First-principles data

crystal & case & method & theoretical thin-slab band gap including surface states before the reaction [eV] & vacuum-referenced highest occupied level of the unreacted slab [eV] & E_LUMO − E_vac of the slab before reaction [eV] & theoretical E_gap (thin slab, incl. surface states, TS) [eV] & theoretical thin-slab band gap including surface states after the reaction and removal of any gaseous product [eV] & post-reaction HOMO level of the slab relative to E_vac (any gaseous by-product removed) [eV] \\
\hline
low-cristobalite SiO₂(101) carrying 4.9 single (Q³) SiOH groups per 100 Å² & reaction O-SiH2(NEt2)* + H2O → O-SiH(NEt2)(OH)* + H2 (co-reactant's ligand exchange; following O-H* + SiH2(NEt2)2 → O-SiH2(NEt2)* + HNEt2; the grafted Si is bonded to one O of the surface), 1.63 nm² cell & HSE06-D3(BJ)//r²SCAN+rVV10 & 6.03 & -6.91 & -0.88 & 5.65 & 5.74 & -6.63 \\